Calculated properties

According to GLLB-SC, Pb2SnS4 in Ama2, orthorhombic (remark: doubtful) has a hole mass (harmonic mean over directions) of 0.785 m_e.
At the DFT-PBE level, V5CrRu10B4 in P4/m, tetragonal shows a calculated gap between filled and empty bands at the mesh's k-points, which can be wider than the band gap (0 if under 0.1 eV) of 0.00 eV.
According to DFT-PBE, ScCr6AlGe5 in P-6m2, hexagonal has an energy of formation of -0.21 eV/atom.
According to DFT (LDA), IrRhCo2 in P2/m has a calculated band gap of 0.00 eV.
At the PET-OMat-S (machine-learned potential) level, Cu4In3Sn in Pmm2, orthorhombic shows a volume of 18.3 Å³/atom.
At the DFT-PBE level, thallium (Tl) in P63/mmc, hexagonal shows a density of states within about 0.2 eV of the Fermi level of 0.449 states/eV per atom and a mean Fermi velocity of 10.53 10⁵ m/s.
According to DFT-PBEsol, HSbTe3 in R-3, rhombohedral (in the unit cell of HAsTe3) has a mean distance to the nearest neighbour of 2.318 Å and a mean distance from the Sb site to its 6 nearest neighbours of 2.977 Å.
According to hybrid DFT (HSE06), a 2D slab of SnGeBi4Te8 has a calculated smallest direct gap of 0.661 eV.
At the DFT-PBE level, In3Cu5O4 in C2 (+0.75% biaxial strain in the (100) plane) shows a longest distance from Cu to its first shell of neighbours of 1.864 Å and a strain normal to the (100) plane of -1.093 %.
At the DFT-PBE level, Cr2Tl in I4/mmm, tetragonal (+1.5% uniaxial strain parallel to [001]) shows a lowest optical phonon at the zone centre (negative if imaginary) of 108.3 cm⁻¹.
According to DFT-PBE, Al4BiAs2Sb in R3m, rhombohedral has a density of 4.448 g/cm³, a mean distance to the nearest neighbour of 2.554 Å, a lattice constant a of 4.262 Å, a lattice constant c of 41.90 Å and a mean distance from the Bi site to its 4 nearest neighbours of 2.707 Å.
According to DFT (r2SCAN), ScInN2 in P3m1, trigonal has a volume of 15.0 Å³/atom.
In experiments on Rb2KMnF6 (I4/mmm), a = 6.101, c = 9.16 Å (tetragonal distorted elpasolite). At the PBE+U level, Rb2KMnF6 in I4/mmm, tetragonal shows a lattice constant a of 6.290 Å and a lattice constant c of 9.340 Å.
According to rigid-ion Morse (force field), ZrTi3O8 in C2/m, monoclinic has a volume of 11.0 Å³/atom.
According to DFT-PBE, ScZnInC2 in P-4m2, tetragonal has an energy of formation of 0.50 eV/atom.
According to DFT (r2SCAN), MgSiAs2O8 in Amm2 has a longest distance from Si to its first shell of neighbours of 1.869 Å.